DFT results

clean ruthenium (0001) surface, reaction Ti(NMe2)4 → Ti(NMe2)3* + NMe2* (Ti(NMe2)4 = tetrakis(dimethylamido)titanium), simulation cell cross-section 1.01 nm² / r2SCAN+rVV10 (remark: this method missed its lab check on barriers) / apparent barrier (transition state vs. separated reactants): -2.99 eV
amorphous Si₃N₄ film surface with NH₂ and NH site densities of 4.3 and 4.3 nm⁻², respectively, reaction N-[C3H7Cl2Si]* + MoCl5 → N-MoCl4* + [C3H7Cl2Si]Cl at a full inhibitor layer of trichloro(propyl)silane (bound by Si(nPr)Cl3 + H* → SiC3H7Cl2* + HCl; 2.6 per nm²), less one molecule per cell,, simulation cell cross-section 1.16 nm² / HSE06-D3(BJ)//r2SCAN+rVV10 (remark: not checked against measurements; from a constrained structure, not a true saddle; its edge-sharing tetrahedra may be unusually reactive; one patch of a glass that a learned potential made; the slab has a lower form) / apparent barrier (transition state vs. separated reactants): 1.70 eV / ETS − EIS, with the adsorbed state as initial state (IS): 2.69 eV
amorphous SiO2 with 4.1 OH per nm², reaction O-H* + RuCp2 → O-Ru(C5H5)* + CpH (RuCp2 = bis(cyclopentadienyl)ruthenium) at a full inhibitor layer of acetic acid (bound by AcOH + OH* → C2H3O2* + H2O; 3.4 per nm²), 1.45 nm² cell / r2SCAN+rVV10 (remark: not checked against measurements; an unconfirmed saddle; one patch of a glass that a learned potential made; the slab has a lower form) / apparent barrier (transition state vs. separated reactants): 2.54 eV / ETS − EIS, with the adsorbed state as initial state (IS): 3.22 eV / ΔE‡ shift of the TS level by the inhibitor (inhibited − uninhibited, best site on each): 1.96 eV
a-Al₂O₃ slab with 7.2 surface OH per nm², reaction MoCl5 → MoCl4* + Cl* at a full inhibitor layer of CF3C2H4SH (bound by CF3C2H4SH + OH* → C3H4SF3* + H2O; 2.7 per nm²), less one molecule per cell,, simulation cell cross-section 1.11 nm² / rev-vdW-DF2//r2SCAN+rVV10 (remark: not checked against measurements; from a constrained structure, not a true saddle; one patch of a glass that a learned potential made; the slab has a lower form) / apparent barrier (transition state vs. separated reactants): -0.35 eV / ETS − EIS, with the adsorbed state as initial state (IS): 1.41 eV / ΔE‡ shift of the TS level by the inhibitor (inhibited − uninhibited, best site on each): 1.06 eV